r2SCAN predicts that CoTaGe [Pnma] has a formation enthalpy of -0.36 eV/atom.
HSE06+D3 gives Zn$_2$SeBr$_2$ [Cmc2$_1$] a magnetization M of 0.00 μB/atom.
r2SCAN gives MgMoB4 [P6/mmm, no. 191] a volume per atom of 9.0 A^3/atom.
r²SCAN+rVV10 predicts that Zr$_2$P$_3$S [P4/nmm] has a largest principal plasma frequency of 4.92 eV and a difference between the maximum and minimum plasma frequencies of 4.16 eV.